compound & system & method & remark & log10 of the uptake rate on Mo(110) over that on bare HfO2 (250 °C) & log10 of the uptake rate on Mo(110) over that on bare HfO2 (400 °C) & log10 of the uptake rate on Mo(110) over that on bare HfO2 (550 °C) \\
\hline
bare Mo(110) versus bare amorphous HfO2 & initial uptake of MoOCl4 with no inhibitor, p_precursor = 10 Pa & transition-state theory on rev-vdW-DF2//r²SCAN+rVV10 (no better than guessing on published processes) & this method missed its lab check on sticking probabilities; first steps on ideal surfaces, not a film's selectivity; one patch of a glass that a learned potential made; this approach missed its lab check on selectivity; uptake on Mo(110) may be too high; uptake on bare HfO2 may be too high & 0.0 & 0.0 & 0.2 \\